[MoO2(C2HO4)2(C2H2O4)]⁰(aq), distorted octahedral, singlet, ligand bound by 4 carboxyl O, protonated at carboxyl O ×4; ligand, in any protonation state: oxalate; ωB97M-V/SMD//B3LYP-D4 with no outer waters; partial charge on Mo from IAO population analysis 1.87 e; IAO fragment charge of the C2H2O4 ligand 0.07 e; IAO fragment charge averaged over the C2HO4 ligands -0.47 e; IAO charge q(O_oxo), mean per ligand -0.50 e; IAO partial charge of the most positively charged hydrogen atom 0.458 e